First-principles data

- tetragonal FeRh2Ge (I4/mmm, no. 139), (100) surface plane, d_slab = 4.0 Å: DFT (PBEsol) magnetization M 0.98 μB per atom
- monoclinic Sn3Ge3Si2 (Pm, no. 6), In_Sn defect (next to 3 Ge and 1 Sn), substituted fraction x = 1/12: SG4 (remark: doubtful: it includes the strain energy of another functional's geometry) ΔE_sub 0.41 eV
- tetragonal Ti4Ru5Sn (P4/mmm, no. 123), (110) surface plane, d_slab = 6.5 Å: DFT (PBEsol) work function 4.68 eV
- ilmenite nickel titanium trioxide: TASK (remark: not the ground state) theoretical widest band gap in the vicinity of the Fermi level 1.981 eV, theoretical E_LUMO − E_HOMO 1.981 eV
- orthorhombic nickel monosilicide (Pmmn, no. 59), Co_Si defect, with 25% cobalt: DFT (r2SCAN) electronic DOS in a window of about ±0.4 eV centered on the Fermi energy 0.733 states/eV per atom
- hexagonal ZrCu2Ga (P63/mmc, no. 194), Hf_Zr defect, substituted fraction x = 1/8: DFT (PBEsol) ΔE_sub 0.17 eV
- MgYbGa4 (P-6m2), (11-20) surface, 8.7 Å film: HSE12s electronic DOS in a window of about ±0.2 eV centered on the Fermi energy 0.364 states/eV per atom
- tetragonal Y5PtSe4 (I4/mmm, no. 139): hybrid DFT (HSE06) theoretical bandgap energy 0.00 eV
- tetragonal Zr2TiIn (P4/mmm, no. 123): DFT (r2SCAN) a 4.383 angstrom, lattice constant c 4.346 angstrom
- rock-salt ZrC (Fm-3m), Pb substituting for Zr, 1 in 16: SCAN+rVV10 (remark: doubtful: it includes the strain energy of another functional's geometry) ΔE_sub 8.05 eV
- antifluorite dilithium sulfide, (110) surface plane, d_slab = 10.1 Å: HSE06@PBE EA 1.73 eV
- tetragonal Yb2NbAsO8 (I-4m2, no. 119): TPSS mh* (harmonic average over directions) 7.525 m_0
- tetragonal Ir3Ni4 (I4/mmm, no. 139), Rh_Ir defect (next to 8 Ir and 4 Ni), substituted fraction x = 1/15: r2SCAN+rVV10 electronic DOS in a window of about ±0.4 eV centered on the Fermi energy 1.413 states/eV per atom
- tetragonal SrPd2GaSi (P4/nmm, no. 129), (100) surface plane, d_slab = 6.4 Å: DFT (PBEsol) electronic DOS in a window of about ±0.2 eV centered on the Fermi energy 0.551 states/eV per atom
- hexagonal MoPt3Pd3 (P63/m, no. 176): DFT (PBEsol) bulk elastic modulus 257 GPa
- In7GaSe5S3 (P3m1), neutral Se vacancy (site 2 of 5), 48-atom cell: GW (G0W0@r2SCAN) theoretical widest band gap in the vicinity of the Fermi level 1.366 eV, theoretical E_LUMO − E_HOMO 1.366 eV